Simulation summary

Nb single atom on suspended monolayer h-BN with a single V_N defect, adsorbed from above
functional: r²SCAN+rVV10
Bader effective charge of Nb, positive for electron loss: 0.60 e
Hirshfeld atomic spin moment, Nb: 1.51 μB
total spin magnetic moment: 2 μB
minimum Nb–B distance: 2.19 Å